DFT results

## amorphous SiO2 with 4.1 OH groups/nm², C atom (bonded to 3 H and N; one of 4 alike) of intact adsorbed Hf(NEtMe)4, coverage 0.69 per nm²
r2SCAN ΔSCF on r2SCAN+rVV10 geometries results
remark: its lab check passed, but had no case like this; one small patch, and a learned potential made the glass; the surface is metastable, as it has a lower form; at best metastable, as a reacted form is lower
C 1s XPS binding energy referred to the vacuum level of the surface before adsorption and calibrated to a single measured peak: 290.85 eV

## Ru(0001)-p(2×2)-O (θ = 1/4, hcp sites), C atom (in C4F5; bonded to F and 2 C, and to Ru of the surface; one of 2 alike) of reacted hexafluorobutadiene (split into F (on Ru) and C4F5 (on O and Ru)), coverage 0.99 per nm²
PBEsol ΔSCF on r2SCAN+rVV10 geometries results
remark: its lab check passed, but had no case like this; other products may be lower
C 1s core-level binding energy relative to E_F (calibrated against one experimental peak): 285.55 eV

## bare, unpassivated (0001) surface of the α polymorph of Al2O3, C atom (bonded to H and 2 C; one of 3 alike) of intact adsorbed pyridine, coverage 0.73 per nm²
r2SCAN ΔSCF on r2SCAN+rVV10 geometries results
remark: less sure, as electrons probably drifted into a level that the hole pulls down
C 1s XPS binding energy referred to the vacuum level of the surface before adsorption and calibrated to a single measured peak: 291.35 eV

## hydroxylated monoclinic HfO2(-111), with 2.3 terminal OH and 2.3 bridging OH per nm², C atom (bonded to O and Co) of intact adsorbed CoCp(CO)2, coverage 0.76 per nm²
HSE06 ΔSCF on r2SCAN+rVV10 geometries results
remark: its lab check passed, but had no case like this; a bond of the surface opens; less sure, as electrons probably drifted into a level that the hole pulls down
C 1s XPS binding energy referred to the vacuum level of the surface before adsorption and calibrated to a single measured peak: 291.97 eV

## Mo(110), with half a layer of O in threefold hollows (2×1), C atom (bonded to H, O and 2 C) of intact adsorbed iPrOH, coverage 0.89 per nm²
PBEsol ΔSCF on r2SCAN+rVV10 geometries results
C 1s core-level binding energy relative to E_F (calibrated against one experimental peak): 286.76 eV

## amorphous InGaZnO4 with 6.9 OH groups/nm², C atom (bonded to 3 H and N; C-N 1.47 Å; one of 5 alike) of intact adsorbed ZrCp(NMe2)3, coverage 0.86 per nm²
r2SCAN ΔSCF on r2SCAN+rVV10 geometries results
remark: its lab check passed, but had no case like this; one small patch, and a learned potential made the glass; the surface is metastable, as it has a lower form; at best metastable, as a reacted form is lower
C 1s XPS binding energy referred to the vacuum level of the surface before adsorption and calibrated to a single measured peak: 290.43 eV